DFT results

Formula & Symmetry & Theory & Formation energy [eV/atom] \\
\hline
tetragonal GeBiSbSe4 & I-4m2 & GGA-PBEsol & -0.2 \\